GaSbTe [R-3m] by r²SCAN+rVV10 -> rigidity modulus 14 GPa, E 35 GPa
tetragonal SnAu₂HgSe₄ [I4̄] by r²SCAN+rVV10 -> ρ_calc 7.80 g/cm3, E_compound − E_competing phases 129 meV atom⁻¹, cohesion energy 2.92 eV/atom, DOS at the Fermi level 0.02 per eV per atom
orthorhombic Ca₆C₃N₂ [Ibca] by hybrid DFT (HSE06) -> magnetization M 0.00 Bohr magnetons per atom
rhombohedral Hf₂CN [R3̄m] by DFT (r2SCAN) -> formation energy per atom -1.58 eV/atom
CoF2 [Pa-3] by DFT (r2SCAN) -> formation energy per atom -2.22 eV/atom; vs measured: CoF2 (tetragonal, P42/mnm): formation enthalpy -671.5 kJ/mol (298 K)
monoclinic Ca₂O₂F₂ [C2/m] by r²SCAN+rVV10 -> magnetization M 0.00 Bohr magnetons per atom
trigonal Al₄Hf₄KC₇ [P3̄m1] by DFT (r2SCAN) -> magnetization M 0.00 Bohr magnetons per atom
monoclinic Gd₃AsO₃ [C2/m], temperature: 300 by Boltzmann equation in r²SCAN -> mean fractional phonon linewidth at room temperature from r²SCAN Boltzmann transport calculations 2.85 %, relative coherence contribution to the lattice thermal conductivity at room temperature (BTE, r2SCAN) 9.37 %
tetragonal Nb₂TaB₃O₁₂ [I4₁/amd], temperature: 300, mass of: Ta, mass: 92.9 by Boltzmann equation in r²SCAN, with Ta's mass set to 92.9 -> four-phonon contribution to the total scattering rate of heat-carrying phonons at room temperature with one element's mass modified (BTE, r2SCAN) 2.4 %, mean free path Λ50 at which the normalized cumulative κ_lat reaches 0.5 (r²SCAN BTE, one element's mass modified, T = 300 K) 136.6 nm, lattice thermal conductivity along the a axis at room temperature from the Boltzmann transport equation in r2SCAN with the atomic mass of one element changed 35.25 W m⁻¹ K⁻¹, phonon thermal conductivity along the b axis at room temperature from r²SCAN Boltzmann transport calculations with the mass of one atomic species modified 35.25 W m⁻¹ K⁻¹, κL along c at room temperature (r2SCAN BTE, mass of one atomic species changed) 45.70 W m⁻¹ K⁻¹
rhombohedral GaSi₂AsTe₆ [R3], temperature: 600, bands: hse06, carriers: holes, doping: 19 by strained cells' stresses (r²SCAN+rVV10) -> P-wave modulus M as provided to AMSET 51 GPa
orthorhombic PtLaSi₂ [Cmcm], (131) facet by DFT (r2SCAN) -> work function Φ 3.76 eV
tetragonal GaInTe₅ [I4̄] by r²SCAN+rVV10 -> K0 23 GPa